{"compound": "Cu₅Pd₂", "space_group": "No. 15", "method": "SevenNet-l3i5 (machine-learned potential)", "wavenumber of the lowest-lying optical phonon at the Brillouin zone centre (negative if imaginary) [1/cm]": 75.96}
{"compound": "LiScRhPt", "space_group": "F-43m", "method": "PET-MAD-S 1.6 (machine-learned potential)", "wavenumber of the lowest-lying optical phonon at the Brillouin zone centre (negative if imaginary) [1/cm]": 139.0}
{"compound": "Ca2MgAg4Zn3", "space_group": "P-4m2", "method": "DFT-HSE06", "wavenumber of the lowest-lying optical phonon at the Brillouin zone centre (negative if imaginary) [1/cm]": 46.44}
{"compound": "Na₂O₅Sn₂", "space_group": "No. 12", "method": "MACE-MPA-0 (machine-learned potential)", "wavenumber of the lowest-lying optical phonon at the Brillouin zone centre (negative if imaginary) [1/cm]": -75.86}